Simulation summary

With WC, we obtain for the (0001) facet of CoNi₃ [P6₃/mmc] (4.0 Å thick film) a calculated band gap of 0.0 eV.